Calculated properties

ωB97M-V//ωB97X-D3(BJ) run on the gas-phase ligand exchange MoCl4 + GeH4 → MoHCl3 + GeH3Cl (remark: not checked against measurements) finished: enthalpy of reaction at 298 K = 32.6 kJ mol⁻¹, molar Gibbs energy change on reaction at 100 °C and a pressure of 1 bar = 22.0 kJ mol⁻¹, molar Gibbs energy change on reaction at 200 °C and a pressure of 1 bar = 18.7 kJ mol⁻¹, molar Gibbs energy change on reaction at 300 °C and a pressure of 1 bar = 15.3 kJ mol⁻¹, molar Gibbs energy change on reaction at 400 °C and a pressure of 1 bar = 11.7 kJ mol⁻¹
PW6B95-D3(BJ)//ωB97X-D3(BJ) run on bimolecular gas-phase exchange VCl4 + AlI3 → VCl3I + AlClI2 (remark: not checked against measurements) finished: enthalpy of reaction at 298 K = -9.2 kJ mol⁻¹
PBE0-D3(BJ)//ωB97X-D3(BJ) run on the gas-phase ligand exchange TiCpCl3 + AlH3 → TiHCl3 + AlH2Cp (remark: not checked against measurements) finished: enthalpy of reaction at 298 K = 109.3 kJ mol⁻¹
PW6B95-D3(BJ)//ωB97X-D3(BJ) run on bimolecular gas-phase exchange WO2Cl2 + AlH(CH3)2 → WH(O)2Cl + Al(CH3)2Cl (remark: not checked against measurements) finished: enthalpy of reaction at 298 K = -42.3 kJ mol⁻¹
CCSD(T)//ωB97X-D3(BJ) run on bimolecular gas-phase exchange MoF5 + SiH(CH3)3 → MoHF4 + SiF(CH3)3 (remark: not checked against measurements) finished: enthalpy of reaction at 298 K = -72.0 kJ mol⁻¹
PW6B95-D3(BJ)//ωB97X-D3(BJ) run on gas-phase abstraction Ti(CH3)2Cp2 + H → Ti(CH2)(CH3)Cp2 + H2 (remark: the same calculation in ωB97M-V missed its lab check on transition metals' reaction enthalpies) finished: enthalpy of reaction at 298 K = -31.5 kJ mol⁻¹
r2SCAN-D4//ωB97X-D3(BJ) run on the gas-phase oxidative addition IrCl(CO)3 + HI → IrHClI(CO)3 (remark: the same calculation in ωB97M-V missed its lab check on transition metals' reaction enthalpies; the path may end in a higher isomer of the product) finished: enthalpy of reaction at 298 K = -67.2 kJ mol⁻¹
PW6B95-D3(BJ)//ωB97X-D3(BJ) run on gas-phase oxidative addition NbCp(CO)3 + CH4 → NbH(CH3)Cp(CO)3 (remark: the same calculation in ωB97M-V missed its lab check on transition metals' reaction enthalpies) finished: enthalpy of reaction at 298 K = 9.6 kJ mol⁻¹
CCSD(T)//ωB97X-D3(BJ) run on gas-phase reaction RhCl(CO)2 + PH3 → Rh(PH2)(CO)2 + HCl (remark: the same calculation in ωB97M-V missed its lab check on transition metals' reaction enthalpies) finished: enthalpy of reaction at 298 K = 37.6 kJ mol⁻¹
r2SCAN-D4//ωB97X-D3(BJ) run on gas-phase reaction HfH3I + H2 → HfH4 + HI (remark: the same calculation in ωB97M-V missed its lab check on transition metals' reaction enthalpies) finished: enthalpy of reaction at 298 K = 198.5 kJ mol⁻¹
PBE0-D3(BJ)//ωB97X-D3(BJ) run on bimolecular gas-phase exchange HfF4 + SiCl4 → HfClF3 + SiCl3F (remark: not checked against measurements) finished: enthalpy of reaction at 298 K = -26.8 kJ mol⁻¹
r2SCAN-D4//ωB97X-D3(BJ) run on gas-phase oxidative addition of CH3CH2I to the Ir amidinate Ir(Me-amd)(CO)2 to give Ir(Me-amd)(C2H5)I(CO)2, Me-amd: N,N'-dimethylacetamidinate (remark: the same calculation in ωB97M-V missed its lab check on transition metals' reaction enthalpies; the path may end in a higher isomer of the product) finished: enthalpy of reaction at 298 K = -102.3 kJ mol⁻¹
PBE0-D3(BJ)//ωB97X-D3(BJ) run on gas-phase protolysis Ru(C2H5)Cp(CO)2 + HBr → RuCpBr(CO)2 + C2H6 (remark: the same calculation in ωB97M-V missed its lab check on transition metals' reaction enthalpies) finished: enthalpy of reaction at 298 K = -120.0 kJ mol⁻¹
ωB97M-V//ωB97X-D3(BJ) run on gas-phase reaction Hf(NH2)3Cl + NH3 → Hf(NH2)4 + HCl (remark: this method missed its lab check on transition metals' reaction enthalpies) finished: enthalpy of reaction at 298 K = 108.4 kJ mol⁻¹, molar Gibbs energy change on reaction at 100 °C and a pressure of 1 bar = 106.7 kJ mol⁻¹, molar Gibbs energy change on reaction at 200 °C and a pressure of 1 bar = 106.0 kJ mol⁻¹, molar Gibbs energy change on reaction at 300 °C and a pressure of 1 bar = 104.9 kJ mol⁻¹, molar Gibbs energy change on reaction at 400 °C and a pressure of 1 bar = 103.7 kJ mol⁻¹
PW6B95-D3(BJ)//ωB97X-D3(BJ) run on gas-phase reaction NbCl5 + CH3CH2OH → Nb(CH3CH2O)Cl4 + HCl (remark: the same calculation in ωB97M-V missed its lab check on transition metals' reaction enthalpies) finished: enthalpy of reaction at 298 K = -38.4 kJ mol⁻¹
ωB97M-V//ωB97X-D3(BJ) run on gas-phase reaction MoO(NH2)2Cl2 + NH3 → MoO(NH2)3Cl + HCl (remark: this method missed its lab check on transition metals' reaction enthalpies) finished: enthalpy of reaction at 298 K = 29.8 kJ mol⁻¹, molar Gibbs energy change on reaction at 100 °C and a pressure of 1 bar = 34.1 kJ mol⁻¹, molar Gibbs energy change on reaction at 200 °C and a pressure of 1 bar = 34.7 kJ mol⁻¹, molar Gibbs energy change on reaction at 300 °C and a pressure of 1 bar = 35.0 kJ mol⁻¹, molar Gibbs energy change on reaction at 400 °C and a pressure of 1 bar = 35.1 kJ mol⁻¹
ωB97M-V//ωB97X-D3(BJ) run on bimolecular gas-phase exchange WH3Cl2 + SiH4 → WH4Cl + SiH3Cl (remark: not checked against measurements; strong spin-orbit coupling is left out) finished: enthalpy of reaction at 298 K = 62.6 kJ mol⁻¹, molar Gibbs energy change on reaction at 100 °C and a pressure of 1 bar = 55.5 kJ mol⁻¹, molar Gibbs energy change on reaction at 200 °C and a pressure of 1 bar = 53.4 kJ mol⁻¹, molar Gibbs energy change on reaction at 300 °C and a pressure of 1 bar = 51.2 kJ mol⁻¹, molar Gibbs energy change on reaction at 400 °C and a pressure of 1 bar = 49.0 kJ mol⁻¹
ωB97M-V//ωB97X-D3(BJ) run on gas-phase reaction WCl5 + HBr → WBrCl4 + HCl (remark: this method missed its lab check on transition metals' reaction enthalpies; strong spin-orbit coupling is left out) finished: enthalpy of reaction at 298 K = -3.3 kJ mol⁻¹, molar Gibbs energy change on reaction at 100 °C and a pressure of 1 bar = -5.3 kJ mol⁻¹, molar Gibbs energy change on reaction at 200 °C and a pressure of 1 bar = -5.8 kJ mol⁻¹, molar Gibbs energy change on reaction at 300 °C and a pressure of 1 bar = -6.2 kJ mol⁻¹, molar Gibbs energy change on reaction at 400 °C and a pressure of 1 bar = -6.7 kJ mol⁻¹
r2SCAN-D4//ωB97X-D3(BJ) run on bimolecular gas-phase exchange Sn(CH3)4 + Zn(C2H5)2 → Sn(C2H5)(CH3)3 + Zn(C2H5)(CH3) (remark: not checked against measurements) finished: enthalpy of reaction at 298 K = -7.5 kJ mol⁻¹
r2SCAN-D4//ωB97X-D3(BJ) run on the gas-phase ligand exchange PtH(MeCp)(CH3)2 + BH3 → PtH2(MeCp)(CH3) + BH2CH3 (remark: not checked against measurements) finished: enthalpy of reaction at 298 K = -79.4 kJ mol⁻¹
PW6B95-D3(BJ)//ωB97X-D3(BJ) run on gas-phase reaction BClI2 + HI → BI3 + HCl finished: enthalpy of reaction at 298 K = 23.1 kJ mol⁻¹
PBE0-D3(BJ)//ωB97X-D3(BJ) run on the gas-phase ligand exchange SiH2I2 + BCl3 → SiHClI2 + BHCl2 (remark: not checked against measurements) finished: enthalpy of reaction at 298 K = -12.8 kJ mol⁻¹
PBE0-D3(BJ)//ωB97X-D3(BJ) run on the gas-phase ligand exchange AlHCl2 + SiH4 → AlH2Cl + SiH3Cl (remark: not checked against measurements) finished: enthalpy of reaction at 298 K = 70.2 kJ mol⁻¹
PW6B95-D3(BJ)//ωB97X-D3(BJ) run on the gas-phase reaction Hf(CH3O)3Cp + Si(OH)3(Si(OH)3) → Hf(Si(OH)3)(CH3O)2Cp + Si(OH)3(OCH3), second reactant: a molecular model of an oxygen vacancy, which is an Si-Si bond; surface modeled: silica (remark: not checked against measurements) finished: enthalpy of reaction at 298 K = 18.0 kJ mol⁻¹